First-principles data

| Compound | Space group | Theory | Magnetic moment per atom [μ_B/atom] |
|---|---|---|---|
| cubic Co1 Fe1 Sn1 Ti1 | F-43m | LDA | 0.26 |